Computed values

Ga$_2$Te$_5$ (I4/m, No. 87), Ga-site Ni (NiGa), 1/8 substitution | DFT-PBEsol | total magnetic moment per cell: 0.995 μ_B | maximum site-projected spin moment: 0.443 μ_B
AgCuHgGeS$_4$ (I$\bar{4}$, No. 82), Cu-site Ni (NiCu), 1/4 substitution | DFT-r2SCAN | total magnetic moment per cell: 1.074 μ_B | maximum site-projected spin moment: 0.873 μ_B
Ca2AlTaO6 (P21/c), F substituting for O (site 1 of 3), 1 in 24 | DFT-PBEsol (remark: doubtful: the moment doesn't fit the electron count, so bands are partly filled on this k-mesh) | total magnetic moment per cell: 0.834 μ_B | maximum site-projected spin moment: 0.143 μ_B
Mg2PN3 (Cmc21), Nb substituting for Mg, 1 in 12 | DFT (LDA) | total magnetic moment per cell: 3 μ_B | maximum site-projected spin moment: 1.646 μ_B
cubic In$_2$Ge$_2$O$_7$, In-site Ca (CaIn), 1/8 substitution | DFT-PBEsol | total magnetic moment per cell: 0.999 μ_B | maximum site-projected spin moment: 0.067 μ_B
Fe (Fm$\bar{3}$m, No. 225), Ir at a substitutional site (IrFe), 1/27 substitution | DFT-PBEsol (remark: doubtful: the cells may be in different spin or electronic states, so their differences needn't come from the stated change) | total magnetic moment per cell: 5.239 μ_B
MgCd2Te3 (P21), neutral Cd vacancy (site 1 of 2), 24-atom cell | DFT-PBEsol (remark: doubtful: the moment doesn't fit the electron count, so bands are partly filled on this k-mesh) | total magnetic moment per cell: 0.549 μ_B | maximum site-projected spin moment: 0.102 μ_B
Ga$_4$Al$_3$P$_4$As$_3$ (R3m, No. 160), Al-site Pb (PbAl) (site 3 of 3), 1/9 substitution | PBEsol+D3(BJ) (remark: doubtful: the k-mesh, or the interpolation on it, may be too coarse) | total magnetic moment per cell: 0.241 μ_B | maximum site-projected spin moment: 0.026 μ_B
KFeTi$_2$O$_6$ (C2/c, No. 15), O-site S (SO) (site 3 of 3), 1/24 substitution | vdW-DF2 (remark: not the ground state) | total magnetic moment per cell: 20.01 μ_B | maximum site-projected spin moment: 3.778 μ_B
PbPoMnO$_6$ (P312, No. 149), neutral native Pb interstitial (Pb$_\text{i}$), supercell size: 27 atoms | DFT-PBEsol (remark: doubtful: the cell isn't fully relaxed) | total magnetic moment per cell: 6.999 μ_B | maximum site-projected spin moment: 2.399 μ_B
KC$_2$N$_2$I (C2/m, No. 12), neutral vacancy on the K sublattice (VK), supercell size: 24 atoms | DFT-PBEsol (remark: doubtful: the moment doesn't fit the electron count, so bands are partly filled on this k-mesh) | total magnetic moment per cell: 0.778 μ_B | maximum site-projected spin moment: 0.094 μ_B
NiAl$_2$O$_4$ (I4$_1$/amd, No. 141), Al-site Mn (MnAl), 1/8 substitution | DFT-HSE06 | total magnetic moment per cell: 10 μ_B | maximum site-projected spin moment: 1.958 μ_B
Na$_5$NpO$_6$ (C2/m, No. 12), neutral vacancy on the Na sublattice (VNa) (site 2 of 3), supercell size: 36 atoms | DFT-PBEsol | total magnetic moment per cell: 0.984 μ_B | maximum site-projected spin moment: 0.080 μ_B
InGaAl3N5 (Cm), C substituting for N (next to 2 Al, 1 Ga and 1 In), 1 in 15 | DFT-PBEsol | total magnetic moment per cell: 1 μ_B | maximum site-projected spin moment: 0.301 μ_B
KNaLaNbO5 (P4/nmm), Ru substituting for Nb, 1 in 4 | DFT-PBEsol (remark: doubtful: the cell isn't fully relaxed) | total magnetic moment per cell: 3 μ_B | maximum site-projected spin moment: 1.477 μ_B
Ca$_2$LaAgF$_8$ (I4/mmm, No. 139), neutral Ag-on-Ca antisite (AgCa), supercell size: 24 atoms | DFT (LDA) | total magnetic moment per cell: 1 μ_B | maximum site-projected spin moment: 0.242 μ_B
CrMn2SbO6 (P21/c), neutral Sb vacancy, 40-atom cell | DFT-r2SCAN (remark: not the ground state) | total magnetic moment per cell: 47 μ_B | maximum site-projected spin moment: 4.234 μ_B
rutile SnO2 (P42/mnm), As substituting for O, 1 in 16 | DFT-PBEsol (remark: doubtful: the k-mesh, or the interpolation on it, may be too coarse) | total magnetic moment per cell: 0.926 μ_B
Cr$_2$TiHf$_2$N$_5$ (R$\bar{3}$m, No. 166), neutral Cr-on-Ti antisite (CrTi), supercell size: 40 atoms | DFT-PBEsol (remark: doubtful) | total magnetic moment per cell: 20.53 μ_B
ScAg2CoF7 (Imma), Cl substituting for F (next to 1 Sc), 1 in 28 | r2SCAN+rVV10 (remark: not the ground state) | total magnetic moment per cell: 12 μ_B | maximum site-projected spin moment: 2.693 μ_B
Mg$_2$Zn$_3$S$_4$Se (Cm, No. 8), neutral vacancy on the Zn sublattice (VZn) (next to 4 S), supercell size: 30 atoms | WC (remark: doubtful: the moment doesn't fit the electron count, so bands are partly filled on this k-mesh) | total magnetic moment per cell: 1.631 μ_B | maximum site-projected spin moment: 0.356 μ_B
BaPb2S3 (P-3m1), neutral Pb-on-S antisite (next to 6 Pb), 24-atom cell | AM05 (remark: doubtful: the moment doesn't fit the electron count, so bands are partly filled on this k-mesh) | total magnetic moment per cell: 1.668 μ_B | maximum site-projected spin moment: 0.643 μ_B
Cu3Au-type Pd$_3$Sn, Sn-site Ru (RuSn), 1/8 substitution | DFT (LDA) (remark: doubtful: the moment doesn't fit the electron count, so bands are partly filled on this k-mesh) | total magnetic moment per cell: 2.538 μ_B | maximum site-projected spin moment: 1.541 μ_B
Cs$_4$AuCuAs$_2$ (C2/m, No. 12), neutral vacancy on the Cu sublattice (VCu), supercell size: 32 atoms | DFT-r2SCAN | total magnetic moment per cell: 0.971 μ_B | maximum site-projected spin moment: 0.156 μ_B